Calculated properties

[r2SCAN] Al₂CuS₄ (211) surface in Fd3̄m, #227: work function Φ = 5.80 eV
[G0W0 from r2SCAN] ZnAl2Te4 in I-4, against: ZnTe: computed fundamental band gap from G₀W₀ = 2.94 eV
[r2SCAN+rVV10] AgBSe2 in Cc: density ρ = 6.13 g cm⁻³, cohesion energy = 3.85 eV/atom
[PET-MAD, by classical dynamics] AgCu in P4/nmm, #129, temperature: 800: mean CLTE, 300 K to 800 K (MD, universal potential) = 23.9 ppm/°C
[r2SCAN] BiGa₂P in I4̄2d, #122, magnesium at an interstitial site (Mgᵢ): ΔM_tot of the cell on adding one Mg atom = 0.00 Bohr magnetons
[r2SCAN] AuMn (112) surface in P4/mmm, #123: specific surface energy = 1.33 J m-2
[r2SCAN] rock-salt aluminum nitride, no spin: formation enthalpy = -1.46 eV/atom [expt.: AlN (wurtzite, P63mc): formation enthalpy = -318.4 kJ/mol (300 K)]
[r2SCAN+rVV10, at 300 K with vibrations] ordered Hf₀.₅Ti₀.₅N in R3̄m, #166: r2SCAN volume at 300 K including vibrational effects = 10.64 Å³/atom
[r2SCAN] arsenopyrite-type rhodium diantimonide: density ρ = 8.65 g cm⁻³, ΔE vs. competing phases = -35 meV atom⁻¹, cohesion energy = 4.01 eV/atom [expt.: density = 8.85 g/cm³]
[HSEsol] Ga₁₆Te₈Se₃₁S in Cm, #8: computed electronic band gap = 2.20 eV
[r2SCAN] LaPd2Zn2 in I4/mmm: volume = 19.4 Å³/atom
[r2SCAN] Mg3Se2S in Cc, (33-1) surface: specific surface energy = 0.58 J m-2
[r2SCAN] Ru₂ThBa₃O₉ in C2/c, #15: density ρ = 7.22 g cm⁻³, ΔE vs. competing phases = 32 meV atom⁻¹, cohesion energy = 5.92 eV/atom
[r2SCAN] Ge16O in C2, no spin: density ρ = 5.18 g cm⁻³, cohesion energy = 3.90 eV/atom
[r2SCAN] Ba₄As₃ in I4̄3d, #220: largest site-resolved magnetic moment = 0.09 Bohr magnetons, saturation magnetisation μ_0M_s = 0.02 T, absolute DOS spin polarization at EF = 23 %
[r2SCAN] Li3UO4 in I4/mmm, gap: HSE06, wavelength: 589, thickness: 500: computed Kane parameter Ep for the transition across the lowest direct bandgap = 0.00 eV
[LDA] IrMoTi₂ (311) surface in Fm3̄m, #225: specific surface energy = 3.04 J m-2
[the study of doping limits (r2SCAN, against HSE06's band edges)] GaZnAgTe₃ in Cm, #8: n-type doping limit below the CBM = 0.328 eV, VBM-referenced Fermi energy at the hole-doping limit = -0.21 eV
[the study of doping limits (r2SCAN, against HSE06's band edges)] 2H-copper aluminum oxide: n-type doping limit below the CBM = 1.274 eV, VBM-referenced Fermi energy at the hole-doping limit = -1.50 eV
[r2SCAN] Rb₃GeS₃ in C2/m, #12: density ρ = 3.20 g cm⁻³, ΔE vs. competing phases = -16 meV atom⁻¹, cohesion energy = 3.35 eV/atom
[r2SCAN+rVV10] GaHgSbTe (101̄1) surface in R3m, #160: specific surface energy = 0.54 J m-2
[DD-r2SCANH with spin-orbit coupling] AlCaSr₂O₄F in Fmmm, #69: computed electronic band gap = 7.86 eV
[r2SCAN] Mo₄Nb₃Ti₂ (112̄2) surface in P3̄m1, #164: work function Φ = 3.69 eV
[the study of doping limits (r2SCAN+rVV10, against HSE06's band edges)] Sc₂GeTe₄ in C2/m, #12: n-type doping limit below the CBM = 0.61 eV, VBM-referenced Fermi energy at the hole-doping limit = 0.38 eV, higher of the two doping limits, each measured into the gap from its band edge = 0.61 eV